Calculated properties

RPBE on r²SCAN geometries predicts that B_Ta in a-Ta$_{50}$C$_{25}$N$_{25}$ (averaged over the different sites) (remark: not checked against measurements; a learned potential made the glass; sites were chosen for an easy hop of the host's atom) has a migration barrier into a neighboring Ta vacancy of 1.00 eV.

r²SCAN predicts that K_Ta in a-Ta$_{50}$C$_{25}$N$_{25}$ (averaged over the different sites) (remark: not checked against measurements; a learned potential made the glass; some hops end in hardly any well; only 1 site gave a value; sites were chosen for an easy hop of the host's atom) has a migration barrier into a neighboring Ta vacancy of 0.45 eV.

PBEsol on r²SCAN geometries predicts that V substituting for Ta in amorphous Ta$_{50}$N$_{32}$O$_{18}$ (averaged over the different sites) (remark: not checked against measurements; a learned potential made the glass; some hops end in hardly any well; sites were chosen for an easy hop of the host's atom) has a migration barrier into a neighboring Ta vacancy of 1.33 eV.

RPBE on r²SCAN geometries gives Pt on Ta's site in amorphous Ta39Al14N47 (mean over sites) (remark: not checked against measurements; a learned potential made the glass; some hops don't start from their lowest state; sites were chosen for an easy hop of the host's atom) a migration barrier into a neighboring Ta vacancy of 1.12 eV.